Calculated properties

formula, space group, functional, size of the spin polarisation at Fermi level [%]
B2 MnNi, Pm-3m, r2SCAN, 40